* Mg1 O7 Si2 Zn2 (space group P4̄2₁m, #113): SevenNet-0 (machine-learned potential) (remark: without LO-TO splitting) highest zone-center phonon 1040 cm⁻¹
* Zn3SeTe2 (space group C222), +1.5% biaxial strain in the (001) plane, other dimensions held: HLE17 computed band gap 0.7 eV
* Cd1 Nb1 Pt2 (space group P4/mmm, #123), at the lattice parameters of MgNbPt₂: DFT (LDA) (remark: doubtful) mean Fermi velocity 5.775 10⁵ m/s
* F6 Mg1 Zn2 (space group P3̄1m, #162): DFT-PBEsol volume 11 Å³ per atom
* Fe2 Si1 Ti1 (space group Fm3̄m, #225), at the lattice parameters of TiFe₂Ge: PET-OMat-S (machine-learned potential) bulk modulus 179 GPa
* MoAl2 (space group P6422): EAM (force field) (remark: without LO-TO splitting) highest zone-center phonon 296 cm⁻¹
* Mo2 S5 Ta2 Te3 (space group P3m1, #156): SOGGA largest spin moment on one atom 0.163 μB
* BaO (space group P63mc): DFT (LDA) (remark: doubtful: the cell is unstable against strain in DFT) elastic constant C11 80.10 GPa, elastic constant C12 94.04 GPa, elastic constant C13 25.37 GPa, elastic constant C33 81.48 GPa, elastic constant C44 19.21 GPa
* Bi1 S4 Ta1 (space group C2/m, #12): LAK density of states within about 0.2 eV of the Fermi level 0.072 states/eV per atom
* Al1 Ga2 P1 Se3 (space group Cm, #8): SCAN+rVV10 (remark: doubtful: it includes the strain energy of another functional's geometry) formation energy -0.7 eV per atom
* Co2 Cu1 Hf4 (space group R3̄m, #166): hybrid DFT (HSE06) (remark: doubtful: it includes the strain energy of another functional's geometry) formation energy 0.0 eV per atom
* Mg2Ta2O7 (space group Fd-3m): hybrid DFT (HSE06) formation energy -2.8 eV per atom
* Pd3 S5 Se1 (space group R3, #146): WC density of states within about 0.2 eV of the Fermi level 0.347 states/eV per atom
* Al2 C1 S1 (space group R3̄m, #166): PET-MAD-S 1.6 (machine-learned potential) (remark: without LO-TO splitting) highest zone-center phonon 566 cm⁻¹
* RbZn2Br5 (space group C2), on the lattice of RbZn2I5: M05-2X computed band gap 7.4 eV
* Ba3 Bi1 Na3 P2 (space group P6̄2m, #189), pressure: 3 GPa: DFT-PBEsol hole mass (harmonic mean over directions) 0.293 m_e